Simulation summary

At the RPBE level, off-center C on V's site in VSi₂ (P6₂22) (remark: not checked against measurements; only metastable, as the same atoms are lower as a pair) shows a formation energy above that of the most favorable C site, at the Si-rich extreme where the formation energy of a native defect falls to zero of 0.67 eV. At the RPBE level, a defect pair of a C interstitial defect and a Lu vacancy in Al₂Lu (Fd3̄m) (remark: not checked against measurements; a host atom left its site as it relaxed) shows a formation energy above that of the most favorable C site, at the Al-rich extreme where the formation energy of a native defect falls to zero of 0.41 eV, a formation energy above that of the most favorable C site, at the Lu-rich extreme where the formation energy of a native defect falls to zero of 2.39 eV and a ΔE_f relative to the most stable C site (midpoint chemical potentials) of 1.40 eV. According to DFT-PBEsol, interstitial C next to a vacancy of Al in Al3Zr (Pm-3m) (remark: not checked against measurements) has a formation energy above that of the most favorable C site, at the Al-rich extreme where the formation energy of a native defect falls to zero of 0.86 eV, a formation energy above that of the most favorable C site, at the Zr-rich extreme where the formation energy of a native defect falls to zero of 0.41 eV and a ΔE_f relative to the most stable C site (midpoint chemical potentials) of 0.64 eV.